DFT results

CCSD(T)//ωB97X-D3(BJ) run on the gas-phase dissociative ionization e⁻ + SnFBr2 → SnBr2 + F⁺ + 2 e⁻ (remark: not checked against measurements) finished: thermochemical threshold energy at 0 K = 20.30 eV
ωB97M-V//ωB97X-D3(BJ) run on the gas-phase dissociative ionization e⁻ + LuS → Lu + S⁺ + 2 e⁻ (remark: not checked against measurements; includes a large, rough spin-orbit shift; an atom's spin-orbit lowering may be too small) finished: thermochemical threshold energy at 0 K = 15.37 eV
r²SCAN-D4//ωB97X-D3(BJ) run on electron-attachment-induced dissociation of gaseous FeO into Fe⁻ and a neutral oxygen atom (remark: not checked against measurements) finished: thermochemical threshold energy at 0 K = 4.48 eV
B2GP-PLYP-D3(BJ)//ωB97X-D3(BJ) run on the gas-phase dissociative ionization e⁻ + SnH3(iPr) → SnH2(iPr) + H⁺ + 2 e⁻ (remark: not checked against measurements) finished: thermochemical threshold energy at 0 K = 16.71 eV
r²SCAN-D4//ωB97X-D3(BJ) run on the gas-phase ion-pair formation e⁻ + C2H5I → C2H5⁺ + I⁻ + e⁻, parent molecule: iodoethane (remark: not checked against measurements) finished: thermochemical threshold energy at 0 K = 7.46 eV
PBE0-D3(BJ)//ωB97X-D3(BJ) run on the gas-phase ion-pair formation e⁻ + GeEt4 → GeEt3⁺ + C2H5⁻ + e⁻ (remark: not checked against measurements) finished: thermochemical threshold energy at 0 K = 9.56 eV
CCSD(T)//ωB97X-D3(BJ) run on the gas-phase dissociative electron attachment e⁻ + OsOF2 → OsOF⁻ + F (remark: not checked against measurements; some of this molecule's thresholds have a large triples correction) finished: thermochemical threshold energy at 0 K = 1.86 eV
ωB97M-V//ωB97X-D3(BJ) run on electron-induced cleavage of a free TiCl(OH)3 molecule into neutral TiCl(OH)2, the OH⁺ fragment ion and 2 outgoing electrons (remark: not checked against measurements) finished: thermochemical threshold energy at 0 K = 17.25 eV